Simulation summary

MACE-MPA-0+D3(BJ) (machine-learned potential) gives Ga3 In1 O6 [Cm, No. 8] a ΔE_f of -2.00 eV atom⁻¹.
HSE06@PBE predicts that MgHg2ZnTe4 [Pm] (at 3 GPa) has a calculated direct band gap of 1.159 eV.
r2SCAN predicts that O4 Si1 Sn1 [I-4, No. 82] has a m_e* of 0.58 m_e.
r2SCAN predicts that a sheet of Nb1 S3 Se1 W1 has a density of states N(E) averaged over approximately E_F ± 0.2 eV of 0.476 states/eV per atom.
PBE gives Nb1 O4 Ti1 [I-4m2, No. 119] a magnetic moment per atom of 0.11 Bohr magnetons per atom.
vdW-DF-cx predicts that a sheet of Ga2 S1 Se1 (ε_biax = +4% in plane) (remark: doubtful) has a VBM depth below vacuum of 5.85 eV.
PBEsol predicts that LiInO2 [R-3m] (+0.75% uniaxial strain along [0001]) has a mean strain normal to the load axis of -0.095 %.
PBEsol gives Al1 La2 O6 Sc1 [P4/mmm, No. 123] a harmonic average of the effective mass of holes over crystal directions of 0.749 m_e, a single-crystal elastic constant C11 of 357.4 GPa, a single-crystal elastic constant C12 of 97.96 GPa, a single-crystal elastic constant C13 of 100.7 GPa and a single-crystal elastic constant C33 of 367.8 GPa.